Computed values

Compound; System; Functional; Length of the new Al-Si bond in the product [Å]; Length of the new Cl-Si bond in the product [Å]
clean 2×1-reconstructed Si(001); "reaction AlCl3(g) → AlCl2* + Cl* (dissociative adsorption; the two halves go to the two atoms of one dimer) at whichever two nearby dimer atoms give the lowest path (bare Si and bare Si), 2.36 nm² supercell"; r²SCAN+rVV10; 2.42; 2.08